Calculated properties

formula, space group, case, theory, remark, result
MnGa2S4, "P-3m1, trigonal", -, r2SCAN+rVV10, not the ground state; without LO-TO splitting, highest optical phonon frequency at Γ 458 cm^-1
HfZrNiS4, "Cm, monoclinic", "biaxial ε∥ = +1%, (001) plane", DFT (r2SCAN), -, average volume per atom 19.4 Å³ per atom